Simulation summary

At the HSE06 level, BaGeP2 in C2/c shows a calculated E_gap of 1.43 eV.
According to r2SCAN, SrCuAs2 in P4/nmm has a calculated E_gap of 0.00 eV.
According to HSE06, NiMgSiO4 olivine has a calculated E_gap of 5.34 eV.
According to HSE06, PmRb3F6 in No. 14 (remark: 4f levels left out) has a calculated E_gap of 8.30 eV.
At the HSE06 level, SrAlF5 in P21/c shows a calculated E_gap of 9.82 eV.
According to HSE06, MgAu2HF11 in P21/c has a calculated E_gap of 4.07 eV.
At the r2SCAN level, β′-europium molybdate shows a calculated E_gap of 0.72 eV.
At the r2SCAN level, Y4CoIn in F-43m shows a calculated E_gap of 0.00 eV.
According to HSE06, UMn2Na3Se6 in No. 12 has a calculated E_gap of 1.23 eV.
According to HSE06, Ir2LaO6 in No. 162 has a calculated E_gap of 0.74 eV.
At the r²SCAN+U level, MoCrO4F in No. 129 shows a calculated E_gap of 2.56 eV.
At the r2SCAN level, Zn7Cu2Ca3 in No. 166 shows a calculated E_gap of 0.00 eV.